Mn₂Au₄Pd₃ intermetallic in C2/m, #12 was studied in PET-OMat-S (machine-learned potential) (remark: not the ground state), where its Voigt–Reuss–Hill shear modulus equals 40.25 GPa, its Young's modulus (Voigt–Reuss–Hill average) equals 109.3 GPa, its Voigt-Reuss-Hill Poisson ratio ν_VRH equals 0.358, its longitudinal wave velocity of the polycrystalline aggregate equals 3.638 km s⁻¹, its aggregate shear-wave velocity VS equals 1.710 km s⁻¹ and its θD from elastic constants equals 225.9 K.

NbCo₃Ni₂ intermetallic in P4/mmm, #123 was studied in DFT-PBEsol, where its density of states within about 0.2 eV of the Fermi energy equals 1.509 states/eV per atom, its spin polarization ratio near the Fermi energy equals -64.16 %, its highest spin moment of any atom equals 1.687 μ_B, its spin-orbit-induced magnetic anisotropy energy (positive for an easy axis) equals 0.027 meV/atom, its MAE density (easy axis if positive) equals 0.373 MJ/m³ and its element-resolved orbital moment for the most magnetic element equals 0.082 μ_B.

Cd1 In1 S1 Sb1 in R3m, #160 was studied in DFT-PBEsol, where its ΔEf equals -0.3 eV/atom.

Within DFT-PBEsol, barium strontium sulfide (BaSr₂S₃) in C2/m, #12 is found to have a ΔEf of -2.2 eV/atom.